DFT results

Ga2Ni3Y (P-62m) was studied in DFT-r2SCAN, where its average Y Bader charge equals 1.75 e, its average Ni Bader charge equals -0.55 e and its average Ga Bader charge equals -0.04 e.
C8H13CdCl2N5O4 (P-1) was studied in r2SCAN+rVV10, where its average Cd Bader charge equals 1.27 e, its average C Bader charge equals 0.93 e, its average O Bader charge equals -1.21 e, its average N Bader charge equals -1.30 e, its average H Bader charge equals 0.31 e and its average Cl Bader charge equals -0.68 e.
D022 Al3V was studied in DFT-r2SCAN, where its average V Bader charge equals -0.04 e and its average Al Bader charge equals 0.01 e.
Within r2SCAN+rVV10, C5H5BF4KNO (Pbcm) is found to have an average K Bader charge of 0.91 e, an average B Bader charge of 2.40 e, an average C Bader charge of 0.21 e, an average O Bader charge of -1.26 e, an average N Bader charge of -1.34 e and an average H Bader charge of 0.30 e.
MoNb2Ti3 (P21/m) was studied in DFT-r2SCAN, where its average Ti Bader charge equals 0.89 e, its average Nb Bader charge equals -0.47 e and its average Mo Bader charge equals -1.71 e.
BaPt2P2 (P4/nmm) was studied in DFT-r2SCAN, where its average Ba Bader charge equals 1.35 e, its average Pt Bader charge equals -0.49 e and its average P Bader charge equals -0.19 e.
Cu2GdGe2 (I4/mmm) was studied in DFT-r2SCAN, where its average Gd Bader charge equals 1.58 e, its average Cu Bader charge equals -0.16 e and its average Ge Bader charge equals -0.63 e.
Within DFT-r2SCAN, SrPbCN2Cl2 (Cm) is found to have an average Sr Bader charge of 1.64 e, an average Pb Bader charge of 1.36 e, an average C Bader charge of 1.74 e, an average N Bader charge of -1.59 e and an average Cl Bader charge of -0.78 e.
CrMnRhSi (F-43m) was studied in DFT-r2SCAN, where its average Cr Bader charge equals 0.54 e, its average Mn Bader charge equals 0.61 e, its average Rh Bader charge equals -1.08 e and its average Si Bader charge equals -0.07 e.
Au2Ba8Si (Cm) was studied in DFT-r2SCAN, where its average Ba Bader charge equals 0.74 e, its average Au Bader charge equals -1.84 e and its average Si Bader charge equals -2.20 e.
Co6ZrSi4 (P-6m2) was studied in DFT-r2SCAN, where its average Zr Bader charge equals 1.74 e, its average Co Bader charge equals -0.45 e and its average Si Bader charge equals 0.24 e.
C13H10N2O4 (Pc) was studied in r2SCAN+rVV10, where its average C Bader charge equals 0.20 e, its average H Bader charge equals 0.19 e, its average O Bader charge equals -0.87 e and its average N Bader charge equals -0.50 e.
Within r2SCAN+rVV10, Gd2Te3 (Pnma) is found to have an average Gd Bader charge of 1.72 e and an average Te Bader charge of -1.15 e.
Within DFT-r2SCAN, InMgSc (P-62m) is found to have an average Sc Bader charge of 1.42 e, an average Mg Bader charge of 1.41 e and an average In Bader charge of -2.83 e.
Within DFT-r2SCAN, Sc2NiAs2 (P63mc) is found to have an average Sc Bader charge of 1.62 e, an average Ni Bader charge of -0.41 e and an average As Bader charge of -1.41 e.
Within r2SCAN+U, NpTl2CsCl6 (P21/c) is found to have an average Cs Bader charge of 0.89 e, an average Tl Bader charge of 0.76 e, an average Np Bader charge of 2.11 e and an average Cl Bader charge of -0.75 e.
ScZr2Ir4Zn (R-3m) was studied in DFT-r2SCAN, where its average Sc Bader charge equals 1.64 e, its average Zr Bader charge equals 1.80 e, its average Ir Bader charge equals -1.42 e and its average Zn Bader charge equals 0.43 e.
CoFe2Mn6 (P21/m) was studied in DFT-r2SCAN, where its average Mn Bader charge equals 0.16 e, its average Fe Bader charge equals -0.19 e and its average Co Bader charge equals -0.57 e.
In10RhS10 (Pbam) was studied in r2SCAN+rVV10, where its average In Bader charge equals 1.06 e, its average Rh Bader charge equals -0.95 e and its average S Bader charge equals -0.96 e.
AuNaS (Ccce) was studied in DFT-r2SCAN, where its average Na Bader charge equals 0.86 e, its average Au Bader charge equals -0.02 e and its average S Bader charge equals -0.84 e.
Zn3Ir2Mg2 (C2/m) was studied in DFT-r2SCAN, where its average Mg Bader charge equals 1.59 e, its average Ir Bader charge equals -1.82 e and its average Zn Bader charge equals 0.15 e.
TiVGaC (P-6m2) was studied in DFT-r2SCAN, where its average Ti Bader charge equals 1.47 e, its average V Bader charge equals 1.24 e, its average Ga Bader charge equals -0.80 e and its average C Bader charge equals -1.91 e.
Within DFT-r2SCAN, CaYAuSe3 (Cmcm) is found to have an average Ca Bader charge of 1.54 e, an average Y Bader charge of 1.96 e, an average Au Bader charge of -0.29 e and an average Se Bader charge of -1.07 e.
Within DFT-r2SCAN, ScMgAuSn (Pmmm) is found to have an average Sc Bader charge of 1.48 e, an average Mg Bader charge of 1.54 e, an average Au Bader charge of -1.83 e and an average Sn Bader charge of -1.19 e.